Computed values

Q: What does r2SCAN+rVV10 give for Zn_Co (5-fold site) in YCo2Ge2 (No. 67) (1 out of 12)?
A: The ΔE_sub is 0.05 eV.

Task: estimate the r2SCAN meta-GGA result for C_O in La3BiO (No. 166) (1 out of 7).
Answer: ΔE_sub 4.75 eV

Task: estimate the HSE06 hybrid DFT result for Cl_S in ordered Ti2CS0.5Se0.5 (No. 187) (1 out of 4).
Answer: ΔE_sub 1.30 eV

Q: What does MACE-MPA-0 (machine-learned potential) give for Sn_Al (6-fold site) in Sc3Cu2Al7 (No. 12) (1 out of 21)?
A: The ΔE_sub is 0.68 eV.

Q: What does HSE06 hybrid DFT give for Cu_Ag (8-fold site) in SrAg4Zn (No. 187) (1 out of 24)?
A: The ΔE_sub is 0.21 eV.

Task: estimate the SCAN+rVV10 result for N substituting for O (site 1 of 3) in K2S2O5 (P21/m) (1 in 20) (remark: doubtful: it includes the strain energy of another functional's geometry).
Answer: ΔE_sub 4.35 eV

Task: estimate the SOGGA11 result for Co_Si in hexagonal Ti5Si3 (1 out of 12) (remark: doubtful).
Answer: ΔE_sub 1.55 eV

Q: What does DFT (PBEsol) give for Au_Pd in TiPdNi4 (No. 216) (1 out of 4)?
A: The ΔE_sub is -0.05 eV.

Task: estimate the PET-OMat-S+D3(BJ) (machine-learned potential) result for S_Sb (site 1 of 2) in In5AlP4Sb2 (No. 156) (1 out of 6).
Answer: ΔE_sub -1.30 eV

Q: What does DFT (PBEsol) give for In substituting for Zn (site 1 of 4) in Mg3HgZn4Te8 (P3m1) (1 in 12) (remark: doubtful)?
A: The ΔE_sub is 0.77 eV.

Task: estimate the r2SCAN meta-GGA result for Cd_Au in Pd2AuGa2 (No. 127) (1 out of 6).
Answer: ΔE_sub -0.20 eV

Q: What does HSE06 hybrid DFT give for N_C in MgZr3C2 (No. 194) (1 out of 12)?
A: The ΔE_sub is -1.79 eV.